First-principles data

ordered In0.75Ga0.25Sb0.25P0.75 [R3m], neutral Ga-site vacancy, 32 atoms per supercell, pure elements as reference / r²SCAN+rVV10+SOC (remark: doubtful: it includes the strain energy of another functional's geometry) / ΔEf 2.86 eV
BaPbZr2O6 [Amm2], neutral O-site vacancy (3-fold site), 30 atoms per supercell, pure elements as reference / PBE / ΔEf 4.96 eV
Si6Ge3CSn2 [P1], neutral C-on-Ge antisite (next to 1 C), 36-atom cell, from the pure elements / r2SCAN (remark: doubtful: it includes the strain energy of another functional's geometry) / ΔEf 2.62 eV
CuAl3 [C2/m], neutral Al-on-Cu antisite defect, in the copper-rich limit, using a cell of 48 atoms / vdW-DF-cx (remark: doubtful: it includes the strain energy of another functional's geometry) / ΔEf 0.30 eV
AgGaSbCl [R3m], neutral Ag-site vacancy, 28 atoms per supercell, pure elements as reference / PBE / ΔEf 0.04 eV
ordered InSe0.75S0.25 [P3m1], neutral S-on-Se antisite defect (site 2 of 3), 32 atoms per supercell, pure elements as reference / vdW-DF-cx (remark: doubtful: it includes the strain energy of another functional's geometry) / ΔEf -0.21 eV
VSnO4 [Cmmm], neutral O-site vacancy (next to 1 Sn and 2 V), 24 atoms per supercell, pure elements as reference / LDA (remark: doubtful: it includes the strain energy of another functional's geometry) / ΔEf 4.58 eV
Th2CeO6 [Immm], neutral Ce vacancy, 36-atom cell, from the pure elements / r2SCAN (remark: doubtful: it includes the strain energy of another functional's geometry) / ΔEf 18.41 eV
ordered W0.5Mo0.5Si2 [Cmme], neutral W-site vacancy, 36 atoms per supercell, pure elements as reference / optB88-vdW (remark: doubtful: it includes the strain energy of another functional's geometry) / ΔEf 2.83 eV
ordered Ge0.5Sn0.25Si0.25O2 [P1], neutral O-site vacancy (site 7 of 8), 36 atoms per supercell, pure elements as reference / PBEsol+D3(BJ) (remark: doubtful: it includes the strain energy of another functional's geometry) / ΔEf 3.38 eV
ordered IrSi0.25Ge0.75 [R3], neutral Ge-on-Si antisite defect, 32 atoms per supercell, pure elements as reference / PBEsol / ΔEf 0.76 eV
Ti4Si3Ge [P2/m], neutral Si vacancy (site 1 of 3), 32-atom cell, from the pure elements / PET-OMAD-S (machine-learned potential) / ΔEf 2.15 eV
ordered Mo3Ga0.5Al0.5 [Pm-3], neutral Ga-site vacancy, 32 atoms per supercell, pure elements as reference / PET-OMAD-S (machine-learned potential) / ΔEf 3.93 eV
Ca3La3Pb2 [R-3m], neutral La vacancy, 32-atom cell, from the pure elements / r2SCAN / ΔEf 0.97 eV
LiMnAs [P4/nmm], neutral Li-on-Mn antisite defect, 24 atoms per supercell, pure elements as reference / PBEsol / ΔEf -0.55 eV
ordered InAs0.8Sb0.2 [I-4], neutral interstitial As, 30 atoms per supercell, pure elements as reference / PET-OMAD-S+D3(BJ) (machine-learned potential) / ΔEf 2.15 eV
FeSi-type cobalt monosilicide, neutral C in an interstitial position, in the cobalt-rich limit, using a cell of 32 atoms / SevenNet-l3i5+D3(BJ) (machine-learned potential) / ΔEf 3.18 eV
rutile hafnium oxide, neutral Hf-site vacancy, in the hafnium-rich limit, using a cell of 24 atoms / PBE (remark: doubtful: it includes the strain energy of another functional's geometry) / ΔEf 17.11 eV
Zn6S5Se [P3m1], neutral Zn-site vacancy (site 1 of 6), 36 atoms per supercell, pure elements as reference / PBE (remark: doubtful: it includes the strain energy of another functional's geometry) / ΔEf 3.82 eV
InGa4AlN6 [P3m1], neutral In-on-Ga antisite defect (site 2 of 4), 36 atoms per supercell, pure elements as reference / SevenNet-l3i5 (machine-learned potential) / ΔEf 1.33 eV
Ti9WGe6 [Amm2], neutral W-on-Ti antisite (site 4 of 4), 32-atom cell, from the pure elements / r2SCAN (remark: doubtful: it includes the strain energy of another functional's geometry) / ΔEf 1.69 eV
Ga2Al2GeO8 [C2/m], neutral O-site vacancy (next to 1 Al and 2 Ga), 39 atoms per supercell, pure elements as reference / LDA (remark: doubtful: it includes the strain energy of another functional's geometry) / ΔEf 4.57 eV
ordered Hg0.5Zn0.5S0.5Se0.5 [R3m], neutral S-site vacancy, 28 atoms per supercell, pure elements as reference / LDA (remark: doubtful: it includes the strain energy of another functional's geometry) / ΔEf 2.39 eV
bcc vanadium, neutral C in an interstitial position, 32 atoms per supercell, pure elements as reference / LAK (remark: doubtful: it includes the strain energy of another functional's geometry) / ΔEf -0.75 eV